Simulation summary

Calculations on hexagonal NbPdS$_{2}$ (P-6m2) with OFR2 yield a heat of formation of -0.89 eV per atom.
Calculations on Si2N2O (Cmc21) (-1.6% biaxial strain in the (100) plane) with OFR2 yield a computed bandgap energy of 5.15 eV.
With HSE06, we obtain for Fr2K2OCl2 (I4/mmm) a heat of formation of -1.58 eV per atom.
With r²SCAN, we obtain for tetragonal Y$_{2}$FeZnC (P4/mmm) a heat of formation of -0.33 eV per atom.
Calculations on triclinic Mo$_{3}$WSe$_{12}$ (P-1) with HSE06 yield a heat of formation of -0.16 eV per atom.
Calculations on monoclinic MoW$_{3}$O$_{12}$ (Pm) (-0.8% biaxial strain in the (001) plane) with HSE06 (remark: without LO-TO splitting) yield an ω$_{max}$(Γ) of 1089 cm-1.
With r²SCAN, we obtain for Au2ZnSnS3Se (P1) (remark: without LO-TO splitting) an ω$_{max}$(Γ) of 343 cm-1.
With LDA, we obtain for orthorhombic Ti$_{3}$Mn$_{3}$IrRh$_{2}$Sn$_{3}$ (Imm2) a computed bandgap energy of 0.00 eV.
With HSE06, we obtain for PdCoO$_{2}$ delafossite (-0.75% uniaxial strain along [1-100]) an electronic density of states near the Fermi level (within about 0.2 eV) of 0.077 states/eV per atom, a ΔE vs. the undeformed cell of 0.579 meV atom⁻¹ and a stress along the uniaxial loading direction (positive for tension) of -2.429 GPa.
Calculations on tetragonal V$_{4}$Au (I4/m) with PET-OMAD-S (machine-learned potential) (remark: without LO-TO splitting) yield an ω$_{max}$(Γ) of 276 cm-1.
Calculations on monoclinic Sn$_{3}$Se$_{4}$ (C2/m) with HSE06 yield a heat of formation of -0.34 eV per atom.
Calculations on tetragonal Y$_{2}$PdCd (P4/mmm) with PET-OMAD-S (machine-learned potential) yield a volume per atom of 22.8 A^3/atom.
Calculations on orthorhombic Y$_{2}$IrSi (Amm2) (+1% uniaxial strain along [001]) with HSE06 (remark: without LO-TO splitting) yield an ω$_{max}$(Γ) of 335 cm-1.
Calculations on rhombohedral Cd$_{7}$Se$_{6}$Te (R3m) with PBEsol (remark: without LO-TO splitting) yield an ω$_{max}$(Γ) of 195 cm-1.
With PBEsol, we obtain for GeHfN2O (Cm) a heat of formation of -1.22 eV per atom.
Calculations on tetragonal BaRhAl$_{4}$Si$_{2}$ (P4/mmm) with r²SCAN yield an electronic density of states near the Fermi level (within about 0.2 eV) of 0.227 states/eV per atom.